{"compound": "trigonal Ta₂C (0001)/X₁-La₂SiO₅ (010)", "method": "r2SCAN+rVV10", "remark": "this method failed a lab check: work of separation", "work of separation [J/m²]": 1.35}
{"compound": "tetragonal AlInAs₂ (100) [zincblende (110)] grown on cubic AlSb (100)", "method": "r2SCAN+rVV10 with HSE06 band edges", "valence offset (film less substrate) [eV]": -0.597, "conduction offset (film less substrate) [eV]": -0.753}
{"compound": "Immm RbO(011) on Fd-3m Si(100), fit 2", "method": "r2SCAN+rVV10", "shortest distance across [Å]": 3.49, "interface dipole [eV]": -2.96}
{"compound": "trigonal PtSe₂ (0001)/α-Ta (110)", "method": "r2SCAN+rVV10", "work of separation [J/m²]": 2.24, "shortest distance across [Å]": 2.55, "contact potential [eV]": 0.000140}
{"compound": "junction between GaAs and GaAs₁₋ₓPₓ (x = 0.4375) grown on GaAs(001)", "method": "HSE06 + SOC", "electron barrier from the first layer into the second [eV]": 0.246, "hole barrier from the first layer into the second [eV]": 0.122, "computed first layer's gap [eV]": 1.30, "computed second layer's gap [eV]": 1.67}
{"compound": "a-SiO₂/thorium oxide/a-HfO₂ heterostructure", "method": "r2SCAN", "remark": "a learned potential made the glass", "threshold shift [V]": -0.469, "added thickness [Å]": 3.16, "energy per cation from its crystalline oxide [eV]": 0.576}
{"compound": "junction between β-(AlₓGa₁₋ₓ)₂O₃ (x = 0.125) and β-Ga₂O₃ grown on β-Ga₂O₃(−201)", "method": "a dielectric-dependent hybrid + SOC", "remark": "this method failed a lab check: barrier for holes", "hole barrier from the first layer into the second [eV]": -0.0458}
{"compound": "fcc Pt (111)/α-Ti₃SiC₂ (0001)", "method": "r2SCAN+rVV10", "work of separation [J/m²]": 6.10, "shortest distance across [Å]": 2.47, "contact potential [eV]": 0.982}
{"compound": "bcc Cr (100)/orthorhombic Hf₃AlN (021)", "method": "r2SCAN+rVV10", "work of separation [J/m²]": 3.52, "shortest distance across [Å]": 2.48, "contact potential [eV]": -0.440}
{"compound": "amorphous SiO₂/HfO₂ stack with an oxide layer whose cations are 75% lithium and 25% dysprosium", "method": "r2SCAN", "remark": "a learned potential made the glass", "threshold shift [V]": -0.707, "added thickness [Å]": 1.31, "energy per cation from its crystalline oxide [eV]": -0.531}
{"compound": "hexagonal Mg (0001)/B2 ErMg (100), coincidence cell 3", "method": "r2SCAN+rVV10", "work of separation [J/m²]": 1.69, "shortest distance across [Å]": 3.13, "contact potential [eV]": 0.729}
{"compound": "γ-Sr₂GeSe₄ (100)/half-Heusler LiAlGe (110), coincidence cell 2", "method": "r2SCAN+rVV10", "work of separation [J/m²]": 0.780, "shortest distance across [Å]": 2.47, "interface dipole [eV]": -1.45}